Computed values

Crystal  Symmetry  Case  Method  Remark  Result
oxygen vacancy with incorporated nitrogen near the interface between amorphous La₂O₃ and the amorphous HfO₂ beneath it  -  0.5 Å into the a-HfO₂ from interface 1  HSE06  one site in one model; this method missed its lab check  Fermi-contact term A_iso for N-14, atom of highest spin density, q = +2 30.2 MHz
vacancy-compensated Ga-doped ZrO₂ (monoclinic, P21/c) with 6.25% Ga on cation sites and 1.56% vacancies on O sites  -  epitaxially strained to the (001) plane of the polar phase at +2% biaxial strain, in its own lowest-energy orientation, single Zr₃₀Ga₂O₆₃ SQS  r2SCAN+rVV10  -  average QTAIM atomic charge of Ga 2.00 e
the aqueous cleavage of the B-O bond of B(OH)2-OSi(OH)3 (a cluster model of borosilicate glass) by F⁻  -  1 further explicit water, etchant at 1 mol/L, an alternative to the lowest path found, associative path  LC-ωPBE-D3(BJ)/SMD//B3LYP-D4  this method missed its lab check; with so few waters the barrier may be far off  largest free energy barrier at 25 °C measured from the reactants or any preceding minimum 88.1 kJ/mol
Ni₂Si  #62  Brᵢ diffusion, in its stable configuration Br displaces Si and occupies its site, along [001], where diffusion is fastest, HBr and H₂ partial pressures of 1 bar each, dilute limit assumed, compound formation neglected  PBEsol + harmonic transition-state theory on rescaled r2SCAN geometries and vibrations  not checked against measurements; the whole cell distorts with the interstitial, so it may depend much on the cell's size; the small cell strains the interstitial, raising its energy; the small cell strains the saddle, raising its energy; the whole cell distorts at a saddle, so it may depend much on the cell's size; one saddle of the network is mostly a move of host atoms, with an assumed prefactor; an unconverged hop may be higher; a lower path may have been missed  log₁₀[Φ/(atoms m⁻¹ s⁻¹)] at 100 °C -98.4; log₁₀[Φ/(atoms m⁻¹ s⁻¹)] at 400 °C -47.0; log₁₀[Φ/(atoms m⁻¹ s⁻¹)] at 800 °C -23.2
TiN  #225  Sn diffusion by exchange with a vacancy, replacing nitrogen, with a nitrogen-site vacancy as its partner  RPBE on r2SCAN geometries  not checked against measurements; activation energies built on it missed their lab check  barrier to long-range 3D migration 2.75 eV; highest saddle-point energy for solute jumps, relative to the most stable solute–vacancy pair 1.60 eV
reaction N(CH₃)₂* → CH₃NCH₂* + H* on Si-terminated MnP-type RhSi(011) (axes b < a < c) precovered with 12.6 Si per nm²  -  1.58 nm² of surface per periodic cell  rev-vdW-DF2  this method missed its lab check on clean surfaces' barriers; the surface itself rearranges; the search may have missed a lower arrangement of the layer; the barrier may be too low, as DFT didn't follow the whole path  transition-state energy relative to the adsorbed reactant 1.06 eV; E_a,rev (from separately adsorbed products) 1.36 eV; ΔΔE_TS (covered − clean, each vs. gas phase) 0.32 eV
dissociation of adsorbed CHCCCH into adsorbed CHCCC and H on the Al/Ru-terminated RuAl(110) surface  -  -  harmonic transition-state theory on optB88-vdW//rev-vdW-DF2  the same calculation in rev-vdW-DF2 missed its lab check on barriers  log10 k_fwd (s⁻¹) at 200 °C 4.7; log10 k_fwd (s⁻¹) at 300 °C 6.3; log10 k_fwd (s⁻¹) at 400 °C 7.3; 300 °C reverse rate constant per site at unit coverages, log10(k/s⁻¹) 6.6; log10 of the reactive uptake coefficient per gas-surface collision at T = 300 °C 0.0
reaction IrCp(CO)2* → Ir(CO)2* + (Cp)* on Ir(111) precovered with 5.0 O per nm²  -  1.61 nm² of surface per periodic cell  harmonic transition-state theory on r2SCAN+rVV10//rev-vdW-DF2  the same calculation in rev-vdW-DF2 missed its lab check on clean surfaces' barriers; DFT didn't follow the whole path; may be too fast, as any rise to the separated fragments isn't counted  log10 of the reactive sticking coefficient at 300 °C, neglecting site blocking by the layer 0.0
SiH₂Br bound to the Si-terminated (210) face of HfSi (unit cell with b < c < a)  -  -  rev-vdW-DF2  -  shortest Si–Hf bond length between adsorbate and surface 2.61 Å; shortest H–Hf bond length between adsorbate and surface 2.11 Å; shortest Br–Hf bond length between adsorbate and surface 2.78 Å; largest Si-H bond length inside the adsorbate 1.61 Å; r(Si–Br) within the adsorbate 2.56 Å
fluorinated monoclinic HfO2(-111), with 18.3 F per nm²  -  C atom (bonded to 3 H and C; 1.4 Å above the adsorbate-free surface's top heavy atom) of intact adsorbed ZnEt2, coverage 0.76 per nm²  HSE06 ΔSCF on r2SCAN+rVV10 geometries  its lab check passed, but had no case like this; the surface is metastable, as it has a lower form; a bond of the surface opens  binding energy E_b of the carbon 1s level with respect to the vacuum level of the surface without adsorbates (calibrated to one measured line) 290.29 eV
As-doped γ-InSe (space group R3m), 2% As on the Se sublattice, 3.4×10²⁰ cm⁻³  -  bulk layered material, dopants in the neutral charge state, periodically repeated, on the site beside 3 In below the midplane of its layer (along z), pristine-host r2SCAN+rVV10 cell, 3m point symmetry, without SOC  r2SCAN on r2SCAN+rVV10 geometries  the same calculation in HSE06 missed its lab check; another form is close in energy, and other methods may prefer it  Burstein–Moss shift ΔE_BM (undoped host, rigid bands, same hole concentration) 0.469 eV; hole optical mass from rigid-band filling of the pure host to the same carrier concentration 0.488 mₑ; unscreened ħω_p (undoped host, rigid bands, same hole concentration) 0.980 eV
P63mc 4H-SiC with 6.25% Ti occupancy of the Si sublattice (3.0×10²¹ cm⁻³)  -  uncharged dopants in a regular array, each on a quasi-cubic site next to 4 carbon atoms, r2SCAN lattice as before doping, 3m symmetry at the dopant, SOC ignored  r2SCAN  not checked against measurements  calculated energy gap of the pure host crystal 2.605 eV
monoclinic Ga₂O₃  -  F_O-Li_Ga, charge +1, spin 1, on the Ga site with 4 O at a mean 1.84 Å and the O site with 3 Ga at a mean 1.91 Å, about Cs symmetry, nucleus: Ga with 4 O at 1.82 to 1.89 Å, 1.89 Å from the atom with the most spin, mean of 2 alike  PBEsol on HSE06 geometries  -  spin-up minus spin-down electron count in the atom's Voronoi cell -0.004 electrons
ordered Hf₀.₅Zr₀.₅O₂  #7  F_O-Y_Zr, polar orthorhombic phase, Hf and Zr in alternate (001) planes, charge 0, on the O site with 2 Zr at 2.04 to 2.16 Å and 1 Hf at 2.13 Å, atom: Hf with 6 O at 2.03 to 2.25 Å and 1 F at 2.17 Å, 2.2 Å from the defect  PBEsol ΔSCF on r2SCAN geometries  such values missed their lab check, which had only other elements; the frozen core may make Hf's shifts 10 to 20% too large  Hf 4f core-level shift relative to the perfect crystal 0.17 eV
Al₃Sc  #221  L1_2 structure, at 8 GPa hydrostatic pressure, uniaxial tension along [111], other stresses relaxed, stress and strain measured from the pressurized state  r2SCAN  -  transverse strain perpendicular to the loading direction and to [11̄0] at 30% tensile strain -2.2 %; transverse strain perpendicular to the loading direction and to [11̄0] at 32.5% tensile strain -2.3 %; transverse strain perpendicular to the loading direction and to [11̄0] at 35% tensile strain -2.3 %
gas-phase dissociation MgCp(CF3)⁻ → MgCp⁻ + CF3  -  -  ωB97M-V//ωB97X-D3(BJ)  not checked against measurements  energy change on dissociation at 0 K 2.45 eV